Zn4Al13O22(NO2)2F (space group P-1) (element: N) was studied in BSE on r2SCAN, where its BSE depth of the lowest-energy N K-edge XAS peak below the CBM equals 6.4 eV and its N K-edge XLD equals 22.61 Mb.

Within BSE on r2SCAN, (NH4)2SiF6 (ammonium fluosilicate) (space group I4/m) (element: N) is found to have a BSE depth of the lowest-energy N K-edge XAS peak below the CBM of 2.4 eV and a N K-edge XLD of 2.65 Mb.